{"formula": "triclinic C11H12N4O7S", "sg": "#1", "xc": "r²SCAN+rVV10", "electrons per atom (filled shells, C 2p)": 2.7, "band centre from the valence band top (filled shells, C 2p) [eV]": -5.18, "electrons per atom (filled shells, H 1s)": 0.6, "band centre from the valence band top (filled shells, H 1s) [eV]": -5.92, "electrons per atom (filled shells, O 2p)": 4.6, "band centre from the valence band top (filled shells, O 2p) [eV]": -3.53}
{"formula": "rhombohedral Ag3 As2 K1 Rb2", "sg": "#166", "xc": "r²SCAN+rVV10", "electrons per atom (filled shells, As 4s)": 1.8, "band centre from the valence band top (filled shells, As 4s) [eV]": -9.60, "electrons per atom (filled shells, As 4p)": 4.4, "band centre from the valence band top (filled shells, As 4p) [eV]": -1.20}
{"formula": "cubic Cr2 Ta1 W1", "sg": "#225", "xc": "r2SCAN", "electrons per atom (filled shells, Ta 5d)": 4.0, "band centre from the Fermi level (filled shells, Ta 5d) [eV]": -2.44, "electrons per atom (filled shells, W 5d)": 4.9, "band centre from the Fermi level (filled shells, W 5d) [eV]": -2.63, "electrons per atom (filled shells, Cr 3d)": 5.2, "band centre from the Fermi level (filled shells, Cr 3d) [eV]": -1.77}
{"formula": "tetragonal Co2 Mn1 W1", "sg": "#123", "xc": "r2SCAN", "electrons per atom (filled shells, W 5d)": 5.1, "band centre from the Fermi level (filled shells, W 5d) [eV]": -3.18, "electrons per atom (filled shells, Mn 3d)": 5.6, "band centre from the Fermi level (filled shells, Mn 3d) [eV]": -2.76, "electrons per atom (filled shells, Co 3d)": 7.7, "band centre from the Fermi level (filled shells, Co 3d) [eV]": -2.77}
{"formula": "monoclinic Hf1 Sc8 Zr2", "sg": "#12", "xc": "r2SCAN", "electrons per atom (filled shells, Sc 3d)": 1.8, "band centre from the Fermi level (filled shells, Sc 3d) [eV]": -0.93, "electrons per atom (filled shells, Hf 5d)": 3.2, "band centre from the Fermi level (filled shells, Hf 5d) [eV]": -1.12, "electrons per atom (filled shells, Zr 4d)": 3.3, "band centre from the Fermi level (filled shells, Zr 4d) [eV]": -1.05}
{"formula": "pyrochlore lutetium pyrogermanate", "xc": "r2SCAN", "electrons per atom (filled shells, Lu 5d)": 1.1, "band centre from the valence band top (filled shells, Lu 5d) [eV]": -3.02, "electrons per atom (filled shells, Lu 4f)": 14, "band centre from the valence band top (filled shells, Lu 4f) [eV]": -1.94, "electrons per atom (filled shells, Ge 4s)": 0.6, "band centre from the valence band top (filled shells, Ge 4s) [eV]": -7.44}
{"formula": "BaHfF6", "sg": "R-3m", "xc": "r2SCAN", "electrons per atom (filled shells, Ba 5p)": 6.0, "band centre from the valence band top (filled shells, Ba 5p) [eV]": -8.45, "electrons per atom (filled shells, Hf 5d)": 1.5, "band centre from the valence band top (filled shells, Hf 5d) [eV]": -2.46, "electrons per atom (filled shells, F 2p)": 5.6, "band centre from the valence band top (filled shells, F 2p) [eV]": -1.44}
{"formula": "cubic Ra2PtCmO6", "sg": "#225", "xc": "r2SCAN", "electrons per atom (filled shells, O 2p)": 5.0, "band centre from the Fermi level (filled shells, O 2p) [eV]": -2.74}
{"formula": "orthorhombic Ag2 Ge1 In1 Sr1", "sg": "#44", "xc": "r2SCAN", "electrons per atom (filled shells, Ag 4d)": 9.8, "band centre from the Fermi level (filled shells, Ag 4d) [eV]": -5.01, "electrons per atom (filled shells, In 5s)": 1.3, "band centre from the Fermi level (filled shells, In 5s) [eV]": -5.53, "electrons per atom (filled shells, In 5p)": 2.4, "band centre from the Fermi level (filled shells, In 5p) [eV]": -2.85}
{"formula": "trigonal Cl9 Mn2 Rb3 Sn1", "sg": "#164", "xc": "r²SCAN+U+rVV10", "electrons per atom (filled shells, Sn 5p)": 1.4, "electrons per atom (filled shells, Cl 3p)": 5.7, "band centre from the valence band top (filled shells, Cl 3p) [eV]": -2.98}
{"formula": "filled skutterudite CeOs4Sb12", "xc": "r2SCAN", "electrons per atom (filled shells, Ce 5d)": 2.0, "band centre from the Fermi level (filled shells, Ce 5d) [eV]": -2.92, "electrons per atom (filled shells, Ce 4f)": 1.3, "band centre from the Fermi level (filled shells, Ce 4f) [eV]": -0.43, "electrons per atom (filled shells, Os 5d)": 7.3, "band centre from the Fermi level (filled shells, Os 5d) [eV]": -2.13}
{"formula": "monoclinic Pt2 Rh1 Zn6", "sg": "#12", "xc": "r2SCAN", "electrons per atom (filled shells, Rh 4d)": 8.8, "band centre from the Fermi level (filled shells, Rh 4d) [eV]": -2.14, "electrons per atom (filled shells, Pt 5d)": 9.4, "band centre from the Fermi level (filled shells, Pt 5d) [eV]": -3.58, "electrons per atom (filled shells, Zn 3d)": 10, "band centre from the Fermi level (filled shells, Zn 3d) [eV]": -7.59}
{"formula": "orthorhombic La3 Sb1 Se6", "sg": "#36", "xc": "r²SCAN+rVV10", "electrons per atom (filled shells, Se 4p)": 4.6, "band centre from the valence band top (filled shells, Se 4p) [eV]": -2.04}
{"formula": "tetragonal ErMo(CN)8·4H2O", "sg": "#129", "xc": "r²SCAN+rVV10", "electrons per atom (filled shells, O 2p)": 5.0, "band centre from the valence band top (filled shells, O 2p) [eV]": -3.80, "electrons per atom (filled shells, N 2p)": 3.6, "band centre from the valence band top (filled shells, N 2p) [eV]": -2.57, "electrons per atom (filled shells, H 1s)": 0.4, "band centre from the valence band top (filled shells, H 1s) [eV]": -6.93}
{"formula": "BiInO4", "sg": "Cmmm", "xc": "r2SCAN", "electrons per atom (filled shells, Bi 6s)": 1.0, "band centre from the Fermi level (filled shells, Bi 6s) [eV]": -8.82, "electrons per atom (filled shells, Bi 6p)": 1.1, "band centre from the Fermi level (filled shells, Bi 6p) [eV]": -3.96, "electrons per atom (filled shells, In 5s)": 0.5, "band centre from the Fermi level (filled shells, In 5s) [eV]": -4.78}
{"formula": "tetragonal Ba8 F2 O1 P4", "sg": "#139", "xc": "r²SCAN+rVV10", "electrons per atom (filled shells, F 2p)": 5.6, "band centre from the valence band top (filled shells, F 2p) [eV]": -6.70}